B2GP-PLYP-D3(BJ)//ωB97X-D3(BJ) run on gas-phase dissociative electron attachment e⁻ + ZrCl3(StBu) → ZrCl3⁻ + StBu (remark: not checked against measurements; a ground state's spin is unsure; spin-contaminated) finished: 0 K thermochemical threshold energy = 2.49 eV
LAK on r²SCAN geometries run on amorphous InGaZnO4 (cooled at 270 K/ps), O atom (bonded to 1 In and 2 Ga; 2.72 Å from the defect) at an O vacancy (charge 0; the missing O was bonded to 3 In and 1 Ga; nearest metals In at 1.5 Å, In at 2.1 Å, In at 2.4 Å, Ga at 2.8 Å and In at 3.7 Å) (remark: such values missed their lab check; a learned potential made the glass) finished: NQCC C_Q for ¹⁷O = 6.11 MHz